Calculated properties

r2SCAN gives tetragonal V3O in I-42m a ΔHf of -0.69 eV atom⁻¹.
SevenNet-l3i5 (machine-learned potential) gives Mg3S2Te in P63mc a ΔHf of -1.20 eV atom⁻¹.
vdW-DF3-opt1 gives orthorhombic TaMo2TiSi4 in Pmm2 ((100)-plane biaxial strain: +2.4%) a density of states within about 0.2 eV of the Fermi energy of 0.496 states/eV per atom.
PBEsol gives cubic In3ZnCo8Mn4 in Pm-3m ((110)-plane biaxial strain: -1%) a theoretical density of 9.409 g/cm^3, a mean nearest-neighbour distance of 2.451 Å, a minimum distance from Mn to its nearest neighbors of 2.457 Å, a maximum distance from Mn to its first-shell neighbors of 2.905 Å and a lattice strain Δd/d0 of the (110) planes of 0.731 %.
PBEsol gives C4H10 in P21/c (at 4 GPa) a calculated E_gap of 7.29 eV.
MACE-MPA-0 (machine-learned potential) predicts that Ru4Rh3Co in Pm (+0.8% biaxial strain in the (001) plane) has an E(ε) − E(0) of 3.358 meV per atom and a direction-averaged in-plane stress σip (positive for tension) of 4.830 GPa.
r2SCAN gives trigonal FeMnCsCl6 in P312 (remark: not the ground state) a maximum site-projected spin moment of 4.567 μB.
PET-OMat-S (machine-learned potential) gives orthorhombic IrFeN4 in P2_12_12 a bulk modulus K of 290 GPa.
HSE06+D3 predicts that triclinic C20H16Br2 in P-1 has a conduction-band effective mass of 1.62 m_e.
PET-OMat-S (machine-learned potential) gives MnZnCu2Te4 in P-42m (remark: not the ground state) a bulk modulus K of 22 GPa.
HSE06 gives orthorhombic AlInS2 in Ima2 (remark: doubtful: it includes the strain energy of another functional's geometry) a ΔHf of -0.87 eV atom⁻¹.
PBEsol gives tetragonal Ti3Hf2CN4 in I4mm ((110)-plane biaxial strain: -1%) a density of states within about 0.2 eV of the Fermi energy of 0.348 states/eV per atom, an E(ε) − E(0) of 4.629 meV per atom and a direction-averaged in-plane stress σip (positive for tension) of -6.916 GPa.